Simulation summary

With r2SCAN on r2SCAN+rVV10 geometries, we obtain for a W atom (bonded to 6 F, and to N of the surface) of intact adsorbed WF6 on AlN(10-10), with one NH2 on each top Al and one H on each top N (coverage 1.08 per nm²) (remark: at best metastable, as a reacted form is lower; a bond of the surface opens; less sure, as electrons probably drifted into a level that the hole pulls down) a W Bader charge (core-hole state, incl. hole charge) of 3.05 e and a core-hole-induced increase in the adsorbate's Bader electron count (overestimates CT) of 0.52.
Calculations on a W atom (in F5W; bonded to 5 F, and to 2 O of the surface) of reacted WF6 (split into F5W (on Al and O) and F (on Al)) on clean amorphous Al2O3 (surface coverage 0.90 nm⁻²) with r2SCAN on r2SCAN+rVV10 geometries (remark: one small patch, and a learned potential made the glass; other products may be lower; less sure, as electrons probably drifted into a level that the hole pulls down) yield a W Bader charge (core-hole state, incl. hole charge) of 3.07 e and a core-hole-induced increase in the adsorbate's Bader electron count (overestimates CT) of 0.74.
With DFT-r2SCAN, we obtain for vacancy-mediated W diffusion in cubic IrAl (Pm-3m) (substituting for Ir, as a complex with a vacant Ir site) (remark: a structure wasn't relaxed in its final electronic state) a net Bader charge of the W atom in the transition state of -2.06 e, a transition-state tungsten magnetic moment of 0 μ_B, a defect relaxation volume in the saddle-point configuration of 5.1 Å^3, a shortest W-Al interatomic distance at the saddle point of 2.55 Å and a shortest W-Ir interatomic distance at the saddle point of 2.94 Å.
With DFT-r2SCAN, we obtain for an extra W atom in porous organosilicate glass (SiCOH) with two methyl groups to three Si (charge +1, mean over cells) (remark: the glass is a bond-switching model) a Bader charge of W at the start of migration of 1.70 e, a M_tot at the migration IS of 1.7 μ_B, a closest-atom distance from W at the starting site for migration of 1.68 Å and an E_strain(IS) of the amorphous host, migration of 8.68 eV.
Calculations on an added W atom in a-HfO2 (charge +6 e, most stable site in each amorphous cell, cell-averaged) with DFT-r2SCAN (remark: a learned potential made the glass) yield a Bader effective charge of W, positive for electron loss of 3.11 e and a N↑ − N↓ of 0.0 μ_B.
Calculations on a surface W atom (bonded to 10 W, and to N of the adsorbate; level with the adsorbate-free surface's top heavy atom; one of 3 alike) beside the adsorbed product of the step NMe2* → NMe* + CH3* (earlier: NMe2 is adsorbed alone) on clean W(110) surface (surface coverage 0.88 nm⁻²) with r2SCAN on r2SCAN+rVV10 geometries (remark: the product may have lower forms) yield a net Bader charge of the tungsten atom in the ground state of 0.27 e, a W Bader charge (core-hole state, incl. hole charge) of -0.30 e and a max–min spread in initial-state W 4f7/2 chemical shifts among like atoms of 0.16 eV.
Calculations on a W atom (bonded to O and 4 Cl, and to Ni of the surface) of intact adsorbed WOCl4 on clean (110) surface of NiAl (surface coverage 1.08 nm⁻²) with r2SCAN on r2SCAN+rVV10 geometries (remark: partly dissociated, with a bond stretched by over 18%) yield a net Bader charge of the tungsten atom in the ground state of 1.99 e, a W Bader charge (core-hole state, incl. hole charge) of 1.55 e and a core-hole-induced increase in the adsorbate's Bader electron count (overestimates CT) of 1.17.
Calculations on W migration by the vacancy mechanism in RhAl (Pm-3m) (on Rh's site, paired with a vacancy of Rh) with DFT-r2SCAN yield a net Bader charge of the W atom in the transition state of -1.38 e, a transition-state tungsten magnetic moment of 0 μ_B, a defect relaxation volume in the saddle-point configuration of 3.7 Å^3 and a shortest W-Al interatomic distance at the saddle point of 2.43 Å.
Calculations on tungsten interstitial in hydrogenated silicon nitride glass (SiN:H), 20 at.% hydrogen (charge 0 e, most stable site in each amorphous cell, cell-averaged) with DFT-r2SCAN (remark: the glass is a bond-switching model) yield a Bader effective charge of W, positive for electron loss of 1.37 e and a N↑ − N↓ of 1 μ_B.
Calculations on a W atom (in F5W; bonded to 5 F, and to O of the surface) of the adsorbed product of the step O-H* + WF6 → O-WF5* + HF on hydroxylated β-Ga2O3(010) (5.8 terminal OH/nm², 5.8 bridging OH/nm²) (surface coverage 0.73 nm⁻²) with r2SCAN on r2SCAN+rVV10 geometries (remark: the product may have lower forms) yield a net Bader charge of the tungsten atom in the ground state of 3.33 e.
With DFT-r2SCAN, we obtain for a W atom (bonded to 1 H at 1.85 Å, 2 O at 2.14 to 2.18 Å and 6 W at 2.70 to 3.29 Å; bonded to the added H; in the electrode's outer plane) at interstitial H (1.2 Å outside the electrode's outer plane) in a stack of amorphous HfO2 between W(110) electrodes with 6.2 more O per nm² (remark: one small model of the interface; the stack has a lower, rebuilt form) a ground-state net Bader charge on the tungsten atom of 0.71 e.
With r2SCAN on r2SCAN+rVV10 geometries, we obtain for a W atom (in a molecule with no bond to the surface; bonded to 6 Cl) of intact adsorbed WCl6 on amorphous SiO2 with 4.1 OH per nm² (coverage 0.69 per nm²) (remark: one small patch, and a learned potential made the glass; the surface is metastable, as it has a lower form; less sure, as electrons probably drifted into a level that the hole pulls down) a W Bader charge (core-hole state, incl. hole charge) of 2.10 e and a core-hole-induced increase in the adsorbate's Bader electron count (overestimates CT) of 0.21.